Ba3Pt7Cu2 in R-3m, neutral Pt vacancy (7-fold site), 36-atom cell, from the pure elements; WC (remark: doubtful: it includes the strain energy of another functional's geometry); formation energy 2.08 eV